With DFT (PBE), we obtain for the (0 1 0) FeB-type hafnium monosilicide surface (Pnma, orthorhombic) (d_slab = 3.8 Å) a N(E) within ~0.2 eV of EF of 0.613 states/eV per atom.
Calculations on V2InYO8 (I-4, tetragonal) with HSEsol yield a calculated band gap of 3.45 eV.
With PBE+D3(BJ), we obtain for the As_S defect (site 2 of 3) in Pt2S3Te (P3m1, trigonal) (1 out of 12) a unit cell dimension a of 3.704 angstrom, a lattice parameter c of 9.459 angstrom, an average bond length at the dopant site (3 nearest neighbors) of 2.539 angstrom and a lattice volume change on a per-atom basis of 0.644 %.
With PET-OMAD-S (machine-learned potential), we obtain for PdPtS2 (Pmm2) a lowest zone-centre optic mode frequency (negative when imaginary) of 35.63 cm⁻¹.
Calculations on the (11-20) surface of InGaNSb (R3m) (9.7 Å film) with PW91 yield a work function Φ of 4.23 eV.
Calculations on Ga3AlSb4 (P-43m, cubic) with DFT (r2SCAN) yield a Voigt–Reuss–Hill shear modulus of 34.37 GPa, a polycrystalline Young's modulus (Hill) of 85.29 GPa, a GaSb–AlSb mixing energy (F-43m endmembers as reference) of 2.925 meV/atom, a νH of 0.241, an estimated Vickers hardness (empirical correlation) of 5.189 GPa and a polycrystalline longitudinal sound velocity of 4.404 km s⁻¹.
Calculations on the In_Si defect (site 2 of 2) in SnGe2Si3N8 (C2, monoclinic) (1 out of 6) with DFT (r2SCAN) yield a net magnetic moment of the simulation cell (spin only) of 1 Bohr magnetons and a largest single-site spin moment (m_max) of 0.397 Bohr magnetons.
Calculations on AgAuSSe (R3m) with DFT (LDA) yield a N(E) within ~0.2 eV of EF of 0.770 states/eV per atom and a mean magnitude of the group velocity on the Fermi surface of 4.897 10⁵ m/s.
Calculations on a nanosheet of W4Te3S5 with DFT (PBE) yield a N(E) within ~0.4 eV of EF of 0.229 states/eV per atom.
With DFT (r2SCAN), we obtain for the (1 0 0) PbPdSr4 surface (Pmn21, orthorhombic) (d_slab = 10.7 Å) a work function Φ of 2.58 eV.
With DFT (PBEsol), we obtain for the V_Pt^0 defect (next to 5 Mo and 7 Pt) in Pt6Mo2W (C2/m, monoclinic) (calculated in a cell of 27 atoms) a mean outward relaxation of the nearest neighbours around the defect of -0.035 angstrom and a max. displacement of host atoms of 0.090 angstrom.
Calculations on the V_W^0 defect in D019 Co3W (P63/mmc, hexagonal) (calculated in a cell of 24 atoms) with DFT (PBEsol) yield a mean outward relaxation of the nearest neighbours around the defect of -0.036 angstrom and a max. displacement of host atoms of 0.066 angstrom.
With MACE-MPA-0 (machine-learned potential), we obtain for a neutral Na vacancy (site 2 of 3) in Na3GdBr6 (R3) (30-atom cell, from the pure elements) a formation enthalpy of 2.83 eV.
With DFT (PBE), we obtain for zirconium titanate (I41/a, tetragonal) a formation energy per atom of -3.21 eV atom⁻¹. In experiments on ZrTiO4 (Pbcn), the formation enthalpy is -2024.1 kJ/mol (298 K).
Calculations on the Ni_Co defect in CsCl-type cobalt monosilicide (1 out of 16) with DFT (PBE) (remark: doubtful) yield a net magnetic moment of the simulation cell (spin only) of 8.084 Bohr magnetons.
With PET-MAD-S 1.6 (machine-learned potential), we obtain for the (1 0 0) TiNbO4 surface (Cmmm, orthorhombic) (d_slab = 6.7 Å) a surface energy of 0.62 J/m^2.
Calculations on the Ga_Li defect in rock-salt lithium hydride (1 out of 27) with DFT (r2SCAN) yield a calculated largest energy gap near the Fermi level of 1.809 eV and a calculated highest occupied to lowest unoccupied eigenvalue gap of 1.145 eV.
With DFT (LDA), we obtain for Ti7Hf2 (Amm2, orthorhombic) a formation energy per atom of 0.01 eV atom⁻¹.
Calculations on a nanosheet of Pt4Se5S3 with HSE06@PBE (remark: doubtful) yield an IP of 6.23 eV.
With DFT (PBEsol), we obtain for Ni3Ru (Pmmn, orthorhombic) a unit cell dimension a of 4.104 angstrom, a unit-cell parameter b of 5.013 angstrom, a lattice parameter c of 4.323 angstrom, a theoretical density of 10.35 g/cc, a mean nearest-neighbour (NN) spacing of 2.488 angstrom and a minimum interatomic distance of 2.484 angstrom.
Calculations on the (1 0 0) Ni2Pd surface (Immm, orthorhombic) (d_slab = 5.3 Å) with BLYP yield a work function Φ of 3.98 eV.
With DFT (PBE), we obtain for the (11-20) Si2CGe surface (R3m, rhombohedral) (d_slab = 8.8 Å) (remark: doubtful: it includes the strain energy of another functional's geometry) a surface energy of 1.05 J/m^2.
Calculations on As substituting for S (site 7 of 7) in Sn4S7Se (Pm) (1 in 14) with hybrid DFT (HSE06) yield a calculated highest occupied to lowest unoccupied eigenvalue gap of 0.000 eV and a largest single-site spin moment (m_max) of 0.283 Bohr magnetons.
With DFT (LDA), we obtain for W2Nb2Se7Te (Cm, monoclinic) a calculated band gap of 0.00 eV.